DFT results

* Ba1 Sn3 Zn4 [#123]: r2SCAN meta-GGA unscreened intraband plasma energy 4.07 eV, minimum unscreened ħω_p over polarizations 3.25 eV, lowest plasmon frequency 11.76 eV, quasi-static Q_LSPR (−ε1/ε2) at 633 nm 0.01, solar absorptance at zero transmittance 39 %, visible light transmittance of a 10 nm film 22 %
* Hf2 Ti1 [#62]: r2SCAN meta-GGA orbital-resolved DOS at EF for Hf 5d (eV⁻¹ per Hf atom) 0.74, orbital-resolved DOS at EF for Ti 3d (eV⁻¹ per Ti atom) 0.76
* F5 Fr1 K2 Pd1 [#127]: r2SCAN meta-GGA conduction-band density-of-states effective mass 27 mₑ, Nc at 300 K 3.6e+21 per cm³, energy separation to the next conduction band 0.00 eV, VB1–VB2 splitting 0.00 eV
* beta-HfB₂O₅: r2SCAN shifted to the HSE06 gap threshold energy for direct absorption of 1 per micrometer 6.46 eV, calculated blueshift of the absorption onset from the bandgap 0.19 eV, threshold energy for direct absorption of 10 per micrometer 6.76 eV, absorption coefficient at 589 nm from direct transitions 0.00 per μm, ideal solar cell efficiency η (thickness L = 0.5 μm, direct absorption) 0.0 %